Task: estimate the HSE06+D3 result for Sr2MgBr6 in R-3, no. 148.
Answer: magnetic moment per atom 0.0 μB per atom

Q: What does r2SCAN give for ordered Rb0.5Na0.5BeF3 in P-1, no. 2?
A: The G-modulus is 10.1 GPa and the Young modulus is 26.2 GPa.

Q: What does r2SCAN+rVV10 give for BiP8Cl3 in Cm, no. 8?
A: The mass per unit volume is 2.97 g/cm^3, the decomposition energy (negative if stable) is 94 meV per atom and the energy of cohesion is 3.22 eV atom⁻¹.

Task: estimate the PBE result for BeSO4 in I-4, no. 82.
Answer: G-modulus 34 GPa and Young modulus 76 GPa